First-principles data

Compound	Space group	lab value	Theory	Remark	ΔE_f [eV atom⁻¹]
CsRbPtBi2	Cmcm, #63	-	r²SCAN	-	-0.48
Ag2CdSiS4	I-42m, #121	-	PET-MAD-S 1.6 (machine-learned potential)	-	-0.58
ilmenite-type NaMnCl3	-	formation enthalpy = -214.5 kcal/mol, or -1.86 eV/atom (298 K, solution calorimetry)	HSE06	doubtful: it includes the strain energy of another functional's geometry	-1.74
UMn4P2	P42/mnm, #136	-	MACE-MPA-0 (machine-learned potential)	-	-0.63
BaSrRu2O6	Imm2, #44	-	LDA	doubtful: it includes the strain energy of another functional's geometry	-2.12
BaAgSi	P213, #198	-	r²SCAN	-	-0.36
V5InBC	Imm2, #44	-	vdW-DF2	-	-0.15
Cu3SnSb	P21/m, #11	-	PET-OMat-S (machine-learned potential)	-	0.05